Computed values

According to PBEsol on r2SCAN geometries, the mean line of the regular Mo atoms inside the electrode in a stack of a-Al2O3 between molybdenum (110) contacts (remark: one small model of the interface; the stack has a lower, rebuilt form) has a SD of the initial-state Mo 3d CLS over atomic sites of 0.01 eV.